{"formula": "Σ5 (001) twist grain boundary in diamond-cubic Si", "xc": "HSE06 hybrid DFT", "remark": "from thin grains and few k-points, so it can be tenths of an eV off", "theoretical Eg [eV]": 1.41, "topmost occupied level with respect to the bulk VBM [eV]": -0.18, "lowest unoccupied level relative to the bulk CBM [eV]": 0.11}